According to r2SCAN+U, V$_{2}$Mn$_{3}$O$_{8}$ [No. 64] (remark: without scattering by spins) has a κ$_{ph}$,a (300 K, r2SCAN+U BTE) of 4.01 W/m-K, a b-axis lattice thermal conductivity κ$_{l}$ at T = 300 K from Boltzmann transport theory at the r²SCAN+U level of 3.68 W/m-K, a c-axis lattice thermal conductivity at 300 K from the Boltzmann transport equation with r2SCAN+U of 4.53 W/m-K, a phonon thermal conductivity κ$_{ph}$ in the direction where it is highest, from the Boltzmann equation with r2SCAN+U at 300 K of 4.53 W/m-K and a directionally averaged isotopically pure lattice thermal conductivity κ$_{lat}$ at 300 K from the Boltzmann transport equation with r²SCAN+U of 4.08 W/m-K.

At the DFT (r2SCAN) level, HgTeO$_{4}$ [No. 15] shows a bulk modulus B$_{0}$ of 40 GPa.

At the DFT (r2SCAN) level, double perovskite Ba2ScTaO6 [Fm-3m] shows a max. principal κ$_{L}$ (300 K, BTE, r2SCAN) of 7.55 W/m-K.

According to DFT (r2SCAN), Ag$_{3}$Cu$_{2}$Li$_{4}$ [No. 2] has a net magnetic moment μ of 0.00 μ_B/atom.

According to DFT (PBEsol), Fe$_{2}$Tm$_{3}$Ge$_{3}$ [No. 63] (remark: 4f levels left out) has a calculated bandgap energy of 0.00 eV.

According to hybrid DFT (HSE06), GdTa3O9 [P21/m] (remark: without scattering by spins) has a κ$_{ph}$(300 K) along a from HSE06 Boltzmann transport calculations of 3.86 W/m-K, a κ$_{L}$ along b at 300 K (BTE, HSE06) of 6.75 W/m-K, a c-axis lattice thermal conductivity at 300 K from the Boltzmann transport equation with HSE06 of 3.38 W/m-K, a mean phonon thermal conductivity κ$_{ph}$ at 300 K for isotopically pure material (Boltzmann transport, HSE06) of 4.67 W/m-K and a largest eigenvalue of the κ$_{l}$ tensor at 300 K (HSE06 + BTE) of 6.75 W/m-K.

At the DFT (r2SCAN) level, Fe$_{2}$CsAs$_{2}$ [No. 139] shows a maximum magnetic moment on an individual atom of 2.97 μB, a saturation magnetization of 0.00 T and an energy of the lowest non-ferromagnetic order relative to the ferromagnetic state of -418 meV per magnetic atom.

According to hybrid DFT (HSE06), alpha-Bi$_{2}$Te$_{3}$ (remark: without spin-orbit coupling) has a calculated bandgap energy of 1.06 eV. Experiment gives Bi2Te3 (R-3m) a band gap of 0.15 eV (tellurobismuthite).

According to r2SCAN+DMFT at 600 K with a fixed double counting, Ga$_{2}$Mn [No. 123] has a sensitivity of the electrical resistivity to a factor-of-ten decrease in the assumed scattering rate of 22 % and a paramagnetic DMFT electronic thermal conductivity at 600 K of 9.8 W/m-K.

At the DFT (r2SCAN) level, Cs3TaO4 [Pmmn] (NSP calculation) shows a mean atomic volume of 25.3 Å³/atom.

At the the bands' velocities (r2SCAN, with PBEsol's spin-orbit correction) level, HfMg$_{2}$Sc$_{2}$ [No. 139] shows a Drude plasma frequency from r2SCAN, SOC-corrected where applicable of 3.04 eV.

At the DFT (r2SCAN) level, Bi$_{6}$Ba$_{6}$O$_{17}$ [No. 71] shows a formation energy per atom of -1.96 eV/atom.

According to DFT (r2SCAN), LaSeI [No. 59] has a shear modulus of 8 GPa and an E-modulus of 19 GPa.

According to DFT (r2SCAN), AlB2-type NbB$_{2}$ [No. 191] has a transport spin polarization (negative if minority spins dominate) of 0.00 %, a smallest unscreened plasma frequency for any polarisation direction of 8.59 eV, a ħω_p (largest principal component) of 8.88 eV, a resistivity–MFP product of 6.1 10⁻¹⁶ Ω m², a (ρλ)_min (best transport axis) of 5.9 10⁻¹⁶ Ω m² and a ρλ figure of merit along the least favorable axis of 6.2 10⁻¹⁶ Ω m².

According to DFT (r2SCAN), ZrSiPo [No. 129] has a crystallographic density D$_{x}$ of 7.33 g/cm^3, an energy above the convex hull of competing phases of 1 meV per atom, an E$_{coh}$ of 4.88 eV/atom and a density of states at the Fermi energy of 0.26 per eV per atom.

According to the bands' velocities (r2SCAN, with PBEsol's spin-orbit correction), Au$_{5}$Cu$_{4}$ [No. 139] has a Drude plasma frequency from r2SCAN, SOC-corrected where applicable of 6.58 eV.